First-principles data

PBEsol predicts that Cu/Pt(100), single adatom at a close-packed step (remark: the same calculation in r2SCAN+rVV10 missed its lab check on barriers) has an activation energy for adatom hopping on the upper terrace of 0.840 eV, a step-edge diffusion barrier (hopping along the step's foot) of 0.609 eV, an energy barrier for an adatom at the upper step edge to hop down to the lower terrace of 0.915 eV, an Ehrlich-Schwoebel (ES) barrier, hopping mechanism, as descent saddle minus terrace saddle of 0.098 eV, a push-out barrier for step descent, from the upper edge of 1.284 eV and an ESB for descent by exchange (descent transition state relative to terrace transition state) of 0.467 eV.